Computed values

Q: What does r²SCAN molecular dynamics give for the recoil ejection of SiCl(OH) from the surface of α-quartz SiO2(0001) with 9.7 geminal silanol groups per nm², after substitution of Cl for OH at 0.7 per nm² (outward momentum normal to the surface imparted to the entire SiCl(OH) moiety, attached via 2 Si–O bonds with its Si lying 1.60 Å beneath the topmost atom, 1.44 nm² simulation cell, 0 K) (remark: not checked against measurements; a weaker kick already tears the group apart; the threshold for a recoil of one of its atoms alone could be quite different)?
A: The ejection threshold energy, Si leaving as SiO(OH) is 21.3 eV.

Task: estimate the LAK on r²SCAN geometries result for an O atom (bonded to 3 In; 2.64 Å from the defect) at interstitial H (charge +1; as a hydroxyl; nearest metals Ga at 2.5 Å, In at 2.6 Å, In at 2.9 Å, In at 3.0 Å and In at 3.1 Å) in amorphous ternary oxide containing indium and gallium in a mole ratio of 3 to 1 (remark: such values missed their lab check; a learned potential made the glass).
Answer: ¹⁷O quadrupole coupling constant (C_Q) 6.01 MHz

Task: estimate the r²SCAN result for vanadium at the lanthanum position in hexagonal La2O3 (net spin moment: 0 μB for charge +2, 1 μB for charge +1) (remark: such values missed their lab check).
Answer: full width at half maximum of the emission band at 0 K for electron capture at charge +2 0.50 eV

Task: estimate the HSE06-D3(BJ)//r²SCAN+rVV10 result for the reaction Si-H* + Ge(OEt)4 → Si-Ge(OEt)3* + EtOH (ligand exchange on a hydrogen-ended surface) on hydrogen-passivated Si(100)-2×1 surface with one H bonded to each dimer Si atom (1.18 nm² surface cell) (remark: crowded by its periodic images; its k-points omit Γ, so the gap may be too wide).
Answer: calculated gap between the highest occupied and lowest unoccupied levels of the thin slab at the transition state (surface states included) 2.11 eV

Task: estimate the r²SCAN-D4/SMD//B3LYP-D4 result for HF attack on a Sn(OH)F2-OSn(OH)3 cluster representing SnO2 with Sn–O bond rupture in aqueous medium (3 extra explicit H2O, [etchant] = 1 M, incoming ligand coordinates to the metal first) (remark: this method missed its lab check; the change with temperature is unreliable; the metal has fewer neighbors than in many solids, so may react far more easily than its film; the metal may hold too few waters; ωB97M-V's barriers on metals are below measured ones; forms with a further bridge, which can be much lower, were left out).
Answer: log10 of the per-bond transition state theory rate in s⁻¹ at 80 °C in 1 M etchant 3.1

Q: What does PBEsol ΔSCF on r²SCAN+rVV10 geometries give for a C atom (bonded to 3 H and C) of intact adsorbed EtNH2 on pristine NiAl(110) (coverage 1.08 × 10¹⁴ cm⁻²) (remark: its lab check passed, but had no case like this; the hole is probably overscreened in this small cell; a charge-transfer final state, so the main line may lie higher)?
A: The C 1s BE (vs. EF, one-point calibration to experiment) is 286.16 eV.

Task: estimate the ωB97X-D3(BJ) result for the bimolecular gas-phase abstraction step GeH3 + NbF5 → GeH3F + NbF4.
Answer: d(Nb-F) for the reacting bond of reactant 1 1.87 angstrom, BO_Mayer(Nb–F) of the reacting bond in reactant 1 0.93 and Nb Hirshfeld charge (first reactant) 1.16 e

Task: estimate the PBEsol ΔSCF on r²SCAN geometries result for a Hf atom (bonded to 6 O at 1.95 to 2.50 Å and 1 N at 2.31 Å; bonded to the added O; 2.4 Å into the amorphous HfO2 from the electrode's outer plane) at interstitial O (1.9 Å into the amorphous HfO2 from the electrode's outer plane) in a stack of amorphous HfO2 film with TiN(001) top and bottom electrodes (remark: atoms' shifts narrowly missed their lab check; one small model of the interface; the stack has a lower, rebuilt form; includes a wider rearrangement of the stack; atoms move off their sites; a final state screened by an electron from the metal, up to 1 eV under the poorly screened one; the oxide's binding energies are probably too high).
Answer: ΔBE (Hf 4f, Fermi-referenced solid minus vacuum-referenced HfF4 gas) -8.38 eV